DFT results

Compound; Space group; Case; Theory; Remark; Result
interstitial F in amorphous Ga2O3; -; at a site where it rests at charge -1 as a fluoride ion, with F bonded to Ga at 1.86 Å, Ga at 2.23 Å, Fermi level at the conduction band minimum, against ½F2; HISS; "a learned potential made the glass; not checked against measurements; one site in one model"; energy of formation for charge state -1 -3.98 eV
amorphous SiO2 with 4.1×10¹⁴ OH/cm²; -; "reaction O-H* + Ru(chd)(CO)3 → O-Ru(CO)3(chd·H)* (Ru(chd)(CO)3 = tricarbonyl(1,3-cyclohexadiene)ruthenium) at a full inhibitor layer of trimethoxy(propyl)silane (bound by Si(nPr)(OMe)3 + H* → SiC5H13O2* + CH4O; 2.8 per nm²), in-plane cell area 1.45 nm²"; ωB97M-V//r²SCAN+rVV10; "not checked against measurements; from a constrained structure, not a true saddle; one patch of a glass that a learned potential made; the slab has a lower form"; "E_TS relative to the separated reactants 5.13 eV; energy barrier with respect to the adsorbed state 5.79 eV; TS energy on the inhibited surface relative to that on the uninhibited surface, each at its best site 5.24 eV"
gas-phase ion-pair dissociation e⁻ + SF3Br → SF3⁺ + Br⁻ + e⁻; -; -; PBE0-D3(BJ)//ωB97X-D3(BJ); not checked against measurements; E_th (thermochemical, 0 K) 6.97 eV
NH2⁻ + VO fragmentation channel of gas-phase VO(NH2)⁻; -; -; ωB97M-V//ωB97X-D3(BJ); not checked against measurements; E_diss at 0 K 3.94 eV
Nb3Au2; I4/mmm; structure optimized with r2SCAN; HSE06 + Boltzmann transport with a constant mean free path; not checked against measurements; "orbital magnetoresistance with the field perpendicular to the current (three-axis average, field × mean free path = 100 T nm) 2.0 %; orbital magnetoresistance with the field perpendicular to the current (three-axis average, field × mean free path = 1000 T nm) 47 %; relative resistivity change from orbital motion in a longitudinal magnetic field, averaged over three axes at Bℓ = 100 T nm 1.0 %; relative resistivity change from orbital motion in a longitudinal magnetic field, averaged over three axes at Bℓ = 1000 T nm 25 %"
an O vacancy in a stack of amorphous SiO2 between Ru(0001) electrodes with 1.1 more O per nm²; -; 1.8 Å from the electrode's outer plane at interface 2, at a site bonded to 2 Ru + 1 Si, 10.5×10¹³ per cm²; DFT (PBEsol); "one site in one model; not checked against measurements"; "ΔE_f at the gate-electrode Fermi level, O2 molecules as reference 4.01 eV; energy cost of moving oxygen from this site to an interstitial site deep in the electrode (negative when favourable) 4.94 eV; segregation energy of this site's O to the nearer interface (negative = segregation favored) 0.92 eV"
gaseous AlMe(NCO); -; name: (isocyanato)(methyl)aluminium; binary-encounter-Bethe (BEB) theory on Hartree-Fock orbitals with an ωB97M-V threshold; not checked against measurements; "total EI cross section (50 eV) 9.42 Å²; total EI cross section (70 eV) 9.99 Å²; total EI cross section (100 eV) 9.75 Å²; total EI cross section (200 eV) 7.80 Å²; total EI cross section (500 eV) 4.62 Å²; total EI cross section (1000 eV) 2.81 Å²"
Cu (copper); Fm-3m; free-standing 0.62 nm thick (111) film, 3 layers of atoms, upper face decorated with ordered fluorine adatoms at an areal density of 9 nm⁻²; PBEsol on rescaled r²SCAN geometries; -; electronic density of states D(E_F) per atom of the conducting material 0.306 states/(eV atom)
Y-doped polar orthorhombic ZrO2 (Pca2₁) with Y on 6.25% of cation sites and charge-compensating vacancies on 1.56% of O sites; -; lattice-matched to the polar phase's (111) plane under -1% biaxial strain, own minimum-energy orientation, cation disorder from a single Zr30Y2O63 SQS; DFT-LDA; not checked against measurements; theoretical bandgap (counting any defect levels) 3.29 eV
surface reaction Al(CH3)2F_ads → Al(CH3)2_ads + F_ads on RhAl(110), Al/Rh termination; -; -; RPBE//rev-vdW-DF2; the top lies below the separated reactants or products; "activation energy (E_a) relative to the adsorbed reactant state 0.65 eV; E_a,app (from the gas-phase reactant) -0.09 eV"
amorphous InGaZnO4 of low density (5.24 g/cm³); -; "In atom (neighbours O at 2.12, 2.13, 2.20, 2.22, 2.24 and 2.40 Å; nearest metal Zn at 3.06 Å; 4.86 Å from the defect) at an O vacancy (charge +1; the missing O was bonded to 2 In and 1 Zn; nearest metals In at 2.0 Å, In at 2.0 Å, Zn at 2.2 Å, Zn at 3.1 Å and Ga at 3.1 Å)"; LAK on r²SCAN geometries; "not checked against measurements; a learned potential made the glass; the isotropic part lacks core polarization; this form is never the stable one in HSE06"; "A_iso(¹¹⁵In) 91.0 MHz; ¹¹⁵In HFCC (smallest-magnitude principal component) 89.0 MHz; ¹¹⁵In hyperfine interaction along the principal axis of second-strongest coupling 89.0 MHz; principal value of A(¹¹⁵In) with the largest magnitude 94.0 MHz"
gas-phase oxidative addition of SiH2Cl2 to [Rh(acac)(cod)] to give [RhH(SiHCl2)(acac)(cod)]; -; acac: acetylacetonate, cod: 1,5-cyclooctadiene; PBE0-D3(BJ)//ωB97X-D3(BJ); the same calculation in ωB97M-V missed its lab check on transition metals' reaction enthalpies; enthalpy of reaction at 298 K -23.2 kJ/mol
gas-phase dissociative ionization e⁻ + SiCl4(PMe3) → SiCl3(PMe3) + Cl⁺ + 2 e⁻; -; -; r²SCAN-D4//ωB97X-D3(BJ); not checked against measurements; E_th (thermochemical, 0 K) 17.06 eV
TiN (titanium(III) nitride); Fm-3m; [111] tensile test at a constant confining pressure of 8 GPa, other stresses relaxed, stress and strain measured from the hydrostatically compressed state; DFT (r2SCAN); past the first instability in r2SCAN; "strain perpendicular to both the pulling direction and [1-10] at 35% axial extension -4.6 %; strain perpendicular to both the pulling direction and [1-10] at 37.5% axial extension -4.7 %; strain perpendicular to both the pulling direction and [1-10] at 40% axial extension -4.8 %; strain perpendicular to both the pulling direction and [1-10] at 42.5% axial extension -5.1 %; strain perpendicular to both the pulling direction and [1-10] at 45% axial extension -5.4 %; strain perpendicular to both the pulling direction and [1-10] at 47.5% axial extension -6.0 %"
wurtzite gallium mononitride; -; point defect W(i), total magnetic moment 1 μB for q = +3 and 2 μB for q = +2, metastable configuration at q = +2; DD-r²SCAN; -; "configuration coordinate displacement ΔQ for the +3/+2 transition 4.21 amu^½ Å; maximum atomic displacement between charge states +3 and +2 0.25 Å"
amorphous In-Ga-Zn oxide (In:Ga:Zn = 4:2:3); -; "In atom (bonded to 5 O; to 6 O without the defect; 2.19 Å from the defect) at an O vacancy (charge 0; the missing O was bonded to 3 In and 1 Zn; nearest metals In at 1.9 Å, In at 2.2 Å, Zn at 2.3 Å, In at 2.3 Å and Zn at 3.2 Å)"; LAK on r²SCAN geometries; "such values missed their lab check, which had only other elements; a learned potential made the glass; it may ionize in a larger cell"; ¹¹⁵In quadrupole coupling C_Q (eQV_zz/h) 271 MHz